DFT results

## Si at the Σ9 (114)[1-10] symmetric tilt grain boundary in fcc Cu, one solute atom per 1.08 nm²
PBEsol results
remark: only its sign in r2SCAN was checked against measurements
Rice-Wang ΔW_sep per solute, no solute migration to a better surface site after cleavage (< 0 embrittling): -0.16 eV